When the gas-phase dissociative electron attachment e⁻ + Hnacnac → nacnac⁻ + H (parent molecule: N,N'-dimethyl-2,4-pentanediimine (enamine), nacnac: the neutral radical of the N,N'-dimethyl-2,4-pentanediiminato ligand) is calculated with ωB97M-V//ωB97X-D3(BJ) (remark: not checked against measurements), the thermochemical threshold E$_{th}$(0 K) is 2.16 eV. When the gas-phase electron-impact dissociative ionization e + GeFCl$_{3}$ → GeFCl$_{2}$⁺ + Cl + 2e is calculated with B2GP-PLYP-D3(BJ)//ωB97X-D3(BJ) (remark: not checked against measurements), the thermochemical threshold E$_{th}$(0 K) is 12.69 eV. When the gas-phase dissociative electron attachment e⁻ + Ta(OEt) → Ta + OEt⁻ is calculated with B2GP-PLYP-D3(BJ)//ωB97X-D3(BJ) (remark: not checked against measurements; includes a large, rough spin-orbit shift; spin-contaminated; an atom's spin-orbit lowering may be too small), the thermochemical threshold E$_{th}$(0 K) is 2.77 eV. When the gas-phase dissociative ionization e⁻ + BH2(tBu) → BH2 + tBu⁺ + 2 e⁻ is calculated with B2GP-PLYP-D3(BJ)//ωB97X-D3(BJ) (remark: not checked against measurements), the thermochemical threshold E$_{th}$(0 K) is 10.68 eV.